Within transition-state theory on rev-vdW-DF2//r2SCAN+rVV10, the etch step *WOF + *F → WOF2(g) (the W is an adatom, and takes F from the terrace) on W(110) whose terrace holds 3.5 F atoms per nm² (cell area 1.13 nm²) (remark: not checked against measurements; the products lie above the transition state) is found to have a lg(k/s⁻¹) for passage over the barrier at 25 °C of 1.8, a lg(k/s⁻¹) for passage over the barrier at 250 °C of 6.5 and a lg(k/s⁻¹) for passage over the barrier at 600 °C of 9.1.